Within r²SCAN+rVV10, Br4Hg2K [P1, #1] is found to have a nearest neighbours (Hg–Br) of 2.47 Å and a nearest neighbours (K–Br) of 3.25 Å. rubidium tetrafluoroaluminate [Pmmn, #59] was studied in r²SCAN, where its nearest neighbours (Al–F) equals 1.76 Å and its nearest neighbours (Rb–F) equals 2.87 Å. Within r²SCAN+rVV10, Sn5Te4S [I4/mmm] is found to have a formation energy of -0.3 eV/atom. Within r²SCAN+rVV10, AgBaLaS2Te [Cmcm, #63] is found to have an electrons per atom (filled shells, Ag 4d) of 9.8, a band centre from the valence band top (filled shells, Ag 4d) of -4.10 eV, an electrons per atom (filled shells, Ba 5p) of 6.0, a band centre from the valence band top (filled shells, Ba 5p) of -13.13 eV, an electrons per atom (filled shells, La 5d) of 1.8 and an electrons per atom (filled shells, La 4f) of 0.2. Within r²SCAN, GaTa6W5 [Immm, #71] is found to have an electrons per atom (filled shells, Ga 4p) of 2.5 and a band centre from the Fermi level (filled shells, Ga 4p) of -3.26 eV. H9Ir2Rb3 [P63/mmc, #194] was studied in r²SCAN shifted to the HSE06 gap, where its refractive index at 589 nm (across c) equals 1.77 and its refractive index at 589 nm (along c) equals 1.96. Within r²SCAN+rVV10, BaBiPt2Sb [P21/m, #11] is found to have a resistivity times mean free path along worst axis of 43.5 ×10⁻¹⁶ Ω m². Within r²SCAN, In3IrLa8 [P63mc, #186] is found to have a resistivity times mean free path along worst axis of 138 ×10⁻¹⁶ Ω m².